At the r2SCAN on HSE06 geometries level, Hg on Al's site in wurtzite AlN (space group P63mc) (charge 0, spin 1/2, about C3v symmetry, nucleus: N with 3 Al at 1.83 to 1.87 Å and 1 Hg at 2.16 Å, 3.54 Å from the atom with the most spin, mean of 3 alike) (remark: in a test radical the isotropic part was over 25% off the all-electron value) shows an isotropic ¹⁴N hyperfine coupling a of 2.31 MHz and an axial ¹⁴N hyperfine coupling b (A∥ = a + 2b) of 3.25 MHz. At the DD-PBE0 on HSE06 geometries level, the cadmium-gallium pair (Cd_Ga–Ga_i) in hexagonal gallium nitride (charge +1, spin 1/2, about Cs symmetry, nucleus: N with 4 Ga at 1.94 to 1.97 Å, 2.79 Å from the atom with the most spin) (remark: this charge is never the stable one) shows an isotropic ¹⁴N hyperfine coupling a of 28.5 MHz, an axial ¹⁴N hyperfine coupling b (A∥ = a + 2b) of 2.94 MHz, a quadrupole coupling eQVzz/h of ¹⁴N of 0.62 MHz and a net spin on the atom (in its Voronoi cell) of 0.064 electrons.